Calculated properties

Calculations on a neutral missing Se atom (v_Se) (next to 2 Sn and 1 Ti) in a sheet of SnTiS3Se (periodic cell with 36 atoms) with r2SCAN (remark: doubtful) yield an electron affinity (EA) of 5.51 eV.